First-principles data

At the HSEsol level, PbSb2Te4 (space group I-4m2) shows a theoretical bandgap energy of 0.0 eV.

According to HSE06@PBE, Ag5LaBa2S6 (space group C2/m) has a theoretical lowest direct band-gap energy E_dir of 2.609 eV.

At the PET-OMAD-S+D3(BJ) (machine-learned potential) level, ScCuCl4 (space group P2/m) shows a heat of formation of -1.6 eV per atom.

At the SevenNet-l3i5 (machine-learned potential) level, an ultrathin sheet of SnSe2 (biaxially strained in plane by +1.2%) (remark: without LO-TO splitting) shows a highest optical phonon frequency at Γ of 188 1/cm.

At the rev-vdW-DF2 level, Ge2BiGaTe5 (space group P3m1) shows a volume per atom of 29 Å^3/atom.

At the PBE+U level, V4LiNa3O12 (space group C2) shows a unit cell dimension a of 10.87 angstrom, a unit-cell edge length b of 9.615 angstrom, a c-axis length of 5.971 angstrom and a β (conventional cell) of 111.7 °.

According to PBE+D3(BJ), Sn2VS3Se3 (space group P3m1) ((0001)-plane biaxial strain: -3%, cell clamped out of plane) has an average distance from each atom to its closest neighbor of 2.542 angstrom, a minimum distance from S to its nearest neighbors of 2.539 angstrom and a distance from S to its farthest first-shell neighbor of 2.543 angstrom.

At the PBE+D3(BJ) level, Zn4CdMgO6 (space group Cm) shows a harmonic average of the effective mass of holes over crystal directions of 0.475 mₑ.